Calculated properties

[RPBE on rev-vdW-DF2 geometries] one Cs atom on a free-standing 1H-NbS2 monolayer with a top-bottom S vacancy pair at the closest possible separation (remark: the same calculation in r2SCAN+rVV10 missed its lab check): energy of the transition state for crossing the sheet, with the free atom as zero = 1.95 eV, energy of the penetration transition state referenced to the adatom on the pristine sheet = 5.26 eV